Calculated properties

With PBEsol, we obtain for Zn2V3MnO8 (R-3m, rhombohedral) an electronic DOS in a window of about ±0.4 eV centered on the Fermi energy of 0.603 states/eV per atom, a spin polarization ratio near the Fermi energy of 65.59 % and a largest atomic spin magnetic moment of 3.762 μ_B.
Calculations on Co4Pd4PtRu4 (I4/m, tetragonal) with r2SCAN yield an electronic DOS in a window of about ±0.4 eV centered on the Fermi energy of 1.097 states/eV per atom, a spin polarization ratio near the Fermi energy of -23.27 % and a largest atomic spin magnetic moment of 2.137 μ_B.
With r²SCAN+rVV10, we obtain for Hf3C2Sb (P6_3/mmc, hexagonal) (+1.5% biaxial strain in the (0001) plane) an electronic DOS in a window of about ±0.4 eV centered on the Fermi energy of 0.345 states/eV per atom.
With PBEsol, we obtain for YCoAl4 (Cmcm, orthorhombic) an electronic DOS in a window of about ±0.4 eV centered on the Fermi energy of 0.389 states/eV per atom.
When unstrained MnPt3 (Cu3Au type, Pm-3m) is measured, the ordered moment is 3.6 μB (for Mn, 77 K, neutron diffraction and magnetization). Calculations on MnPt3 (P4/mmm, tetragonal) (+2.4% biaxial strain in the (001) plane, other dimensions held) with PBEsol yield an electronic DOS in a window of about ±0.4 eV centered on the Fermi energy of 0.949 states/eV per atom, a largest atomic spin magnetic moment of 3.421 μ_B and an avg. in-plane stress (+ = tension) of 11.29 GPa.
With PBEsol, we obtain for MoFeIrSn (R3m, rhombohedral) an electronic DOS in a window of about ±0.4 eV centered on the Fermi energy of 0.983 states/eV per atom and a largest atomic spin magnetic moment of 2.645 μ_B.
With SCAN, we obtain for Ta4V6GeSi (P-3m1, trigonal) (+1% biaxial strain in the (0001) plane) an electronic DOS in a window of about ±0.4 eV centered on the Fermi energy of 1.058 states/eV per atom.
With HSE06, we obtain for Ti2Nb3CrN6 (P3m1, trigonal) an electronic DOS in a window of about ±0.4 eV centered on the Fermi energy of 0.320 states/eV per atom, a spin polarization ratio near the Fermi energy of -5.54 % and a largest atomic spin magnetic moment of 2.431 μ_B.
Calculations on CuMoSe4 (P-1, triclinic) with PBEsol yield an electronic DOS in a window of about ±0.4 eV centered on the Fermi energy of 0.522 states/eV per atom.
Calculations on Co4AsP3Se4 (Cm, monoclinic) (on the lattice of Co4AsP3S4) with r2SCAN yield an electronic DOS in a window of about ±0.4 eV centered on the Fermi energy of 0.095 states/eV per atom.
With HSE06, we obtain for Co9InSn2 (P-3m1, trigonal) an electronic DOS in a window of about ±0.4 eV centered on the Fermi energy of 0.305 states/eV per atom, a spin polarization ratio near the Fermi energy of -28.32 % and a largest atomic spin magnetic moment of 2.132 μ_B.
With r2SCAN, we obtain for CuAgSi4Sb6 (Cm, monoclinic) an electronic DOS in a window of about ±0.4 eV centered on the Fermi energy of 0.163 states/eV per atom.
Calculations on Pt6AlIn (P4/mmm, tetragonal) (P4/mmm order with 33% unlike pairs) with WC yield an electronic DOS in a window of about ±0.4 eV centered on the Fermi energy of 0.632 states/eV per atom.
With r²SCAN+D3(BJ), we obtain for Mo2Pt2S5Te3 (P3m1) an electronic DOS in a window of about ±0.4 eV centered on the Fermi energy of 0.424 states/eV per atom.
Calculations on Nb8CuNi3Ga12 (R-3m, rhombohedral) (on the lattice of Nb8CuNi3Al12) with r2SCAN yield an electronic DOS in a window of about ±0.4 eV centered on the Fermi energy of 0.441 states/eV per atom.
With r2SCAN, we obtain for Co6BSnPb (P4/nmm, tetragonal) an electronic DOS in a window of about ±0.4 eV centered on the Fermi energy of 0.924 states/eV per atom, a spin polarization ratio near the Fermi energy of -56.43 % and a largest atomic spin magnetic moment of 1.429 μ_B.
Experiment gives PuPd3 (Pm-3m) an ordered moment of 0.8 μB (for Pu). With LDA (VWN), we obtain for L12 PuPd3 (Pm-3m) (remark: not the ground state) an electronic DOS in a window of about ±0.4 eV centered on the Fermi energy of 2.157 states/eV per atom and a largest atomic spin magnetic moment of 4.549 μ_B.
With PBEsol, we obtain for CaPdPb4 (Cmcm, orthorhombic) an electronic DOS in a window of about ±0.4 eV centered on the Fermi energy of 0.485 states/eV per atom.
With PBEsol, we obtain for PdAgZnAl (F-43m) an electronic DOS in a window of about ±0.4 eV centered on the Fermi energy of 0.275 states/eV per atom.
Calculations on Ta2NbWSe8 (Pmm2, orthorhombic) (+4.5% biaxial strain in the (010) plane, other dimensions held) with rev-vdW-DF2 yield an electronic DOS in a window of about ±0.4 eV centered on the Fermi energy of 0.630 states/eV per atom, a strain-induced change in total energy of 50.51 meV/atom and an avg. in-plane stress (+ = tension) of 7.710 GPa.
With HSE06, we obtain for MoAl5 (R-3c, rhombohedral) an electronic DOS in a window of about ±0.4 eV centered on the Fermi energy of 0.222 states/eV per atom and a ΔE (vs. P321 phase) of 2.72 meV/atom.
Calculations on Hf3Ta4N7 (C2/m, monoclinic) with vdW-DF-C09 yield an electronic DOS in a window of about ±0.4 eV centered on the Fermi energy of 0.292 states/eV per atom.
With AM05, we obtain for Ni3Cd (I4/mmm) (no spin) an electronic DOS in a window of about ±0.4 eV centered on the Fermi energy of 1.608 states/eV per atom.
With PBEsol, we obtain for Ba2Ir3O8 (C2/m, monoclinic) (+2.4% biaxial strain in the (001) plane, other dimensions held) (remark: doubtful: the average over energy may be far from the value at the Fermi level itself, and can even change the other way) an electronic DOS in a window of about ±0.4 eV centered on the Fermi energy of 0.473 states/eV per atom.
With OFR2, we obtain for MoWPt4Si6 (Pm) (-3% biaxial strain in the (001) plane, other dimensions held) an electronic DOS in a window of about ±0.4 eV centered on the Fermi energy of 0.204 states/eV per atom.
Calculations on Fe6In2SnPb3 (Imm2) (at 3 GPa) with r²SCAN+rVV10 (remark: not the ground state) yield an electronic DOS in a window of about ±0.4 eV centered on the Fermi energy of 0.523 states/eV per atom, a spin polarization ratio near the Fermi energy of -26.54 % and a largest atomic spin magnetic moment of 2.595 μ_B.
With LDA, we obtain for ReW3S7Te (P3m1, trigonal) (remark: doubtful) an electronic DOS in a window of about ±0.4 eV centered on the Fermi energy of 0.320 states/eV per atom and a largest atomic spin magnetic moment of 0.000 μ_B.
With HSE06, we obtain for PuIn2 (Cmmm, orthorhombic) (+0.75% biaxial strain in the (100) plane) (remark: not the ground state) an electronic DOS in a window of about ±0.4 eV centered on the Fermi energy of 0.417 states/eV per atom.
Calculations on Hf6Co4Cu5Au (Amm2, orthorhombic) with r²SCAN+SOC yield an electronic DOS in a window of about ±0.4 eV centered on the Fermi energy of 0.672 states/eV per atom.
With PBEsol, we obtain for Fe9Se10 (P-1, triclinic) (remark: doubtful) an electronic DOS in a window of about ±0.4 eV centered on the Fermi energy of 0.919 states/eV per atom, a spin polarization ratio near the Fermi energy of -12.46 % and a largest atomic spin magnetic moment of 2.553 μ_B.
With r2SCAN, we obtain for Sr4Ni5Pd3Sn2Ge6 (Fmm2) (on the lattice of Sr4Pd3Au5Sn2Ge6) an electronic DOS in a window of about ±0.4 eV centered on the Fermi energy of 0.585 states/eV per atom.
Calculations on Cr4Co8Sn3Si (R-3m, rhombohedral) with r2SCAN yield an electronic DOS in a window of about ±0.4 eV centered on the Fermi energy of 0.568 states/eV per atom and a largest atomic spin magnetic moment of 2.497 μ_B.